N12-SX gives ordered Cs₀.₅K₀.₅CdP [C2/m, No. 12] a theoretical band gap of 1.09 eV.
DFT-HSE06 gives the (100) facet of BeCdSe₂ [Pna2₁, No. 33] (10.1 Å thick film) a theoretical smallest direct gap of 2.912 eV.
DFT-PBEsol gives the (112̄0) facet of Cs₅CuBi₂ [R3̄m, No. 166] (9.7 Å thick film) a surface energy of 0.26 J/m2.
DFT-r2SCAN gives the N_Te defect in rock-salt GaTe [Fm3̄m, No. 225] (1 out of 16) a mean distance from the doped site to its 6 nearest neighbours of 2.739 Å and a change in volume per atom of -1.367 %.
DD-PBE0 gives K₂CaHfSe₄ [P2/m, No. 10] a theoretical widest gap near the Fermi level of 1.892 eV and a theoretical gap between filled and empty levels of 1.892 eV.
DFT-PBEsol predicts that the (110) facet of Ti₄Nb₃ [I4/mmm, No. 139] (4.6 Å thick film) has a density of states within about 0.2 eV of the Fermi level of 1.424 states/eV per atom.
r²SCAN+SOC gives the (101) facet of TiNb₂Ga₄ [I4/mmm, No. 139] (8.4 Å thick film) (remark: doubtful: it includes the strain energy of another functional's geometry) a surface energy of 1.64 J/m2.
DFT-PBEsol predicts that the Bi_Pt defect in orthorhombic PtSi (1 out of 16) has a density of states within about 0.4 eV of the Fermi level of 0.317 states/eV per atom.
DFT-HSE06 gives S substituting for Se (next to 1 Al and 2 In) in CuIn4AlSe8 [P-42m] (6.25% S) a theoretical widest gap near the Fermi level of 1.296 eV and a theoretical gap between filled and empty levels of 1.296 eV.
DFT-r2SCAN predicts that the Vac_S× defect in Sc₂CS [R3̄m, No. 166] (pure-element reservoirs, 28-atom supercell) has a formation energy of 4.37 eV.
DFT-r2SCAN gives the (100) facet of Cs₂OsO₂Cl₄ [I4/mmm, No. 139] (10.8 Å thick film) an electron affinity of 4.45 eV.
DFT-r2SCAN predicts that the Vac_Si× defect (next to 2 Si and 2 Sn) in ordered Sn₀.₂₅Si₀.₇₅ [P4̄m2, No. 115] (32-atom host supercell) has a theoretical gap between filled and empty levels of 0.133 eV.